Simulation summary

With GGA-PBEsol, we obtain for Hf₃ZrTi₂N₆ (space group P4/mmm, #123) a D(E) averaged from about 0.4 eV below to about 0.4 eV above E_F of 0.370 states/eV per atom.
With HSE, we obtain for SrIr₂Ge₂ (space group Fmmm, #69) a D(E) averaged from about 0.4 eV below to about 0.4 eV above E_F of 0.212 states/eV per atom.
Calculations on Ni₃Cu₂Ga (space group P2/m, #10) with DFT-LDA yield a D(E) averaged from about 0.4 eV below to about 0.4 eV above E_F of 0.721 states/eV per atom.
With BEEF-vdW, we obtain for Sn3Ge4 (space group R-3m) a D(E) averaged from about 0.4 eV below to about 0.4 eV above E_F of 0.074 states/eV per atom.
With r²SCAN+SOC, we obtain for ε-Ti₂N (space group P4₂/mnm, #136) a D(E) averaged from about 0.4 eV below to about 0.4 eV above E_F of 0.468 states/eV per atom.
Calculations on Zr₂Ti₃WC₆ (space group P4/mmm, #123) with r²SCAN yield a D(E) averaged from about 0.4 eV below to about 0.4 eV above E_F of 0.280 states/eV per atom.
Calculations on MoTaNbC₃ (space group P4mm, #99) with SOGGA yield a D(E) averaged from about 0.4 eV below to about 0.4 eV above E_F of 0.432 states/eV per atom.
With r²SCAN, we obtain for Lu3AlO (space group Pm-3m) a D(E) averaged from about 0.4 eV below to about 0.4 eV above E_F of 0.611 states/eV per atom and a maximum phonon frequency at Γ (simulation cell) of 428.5 cm^-1.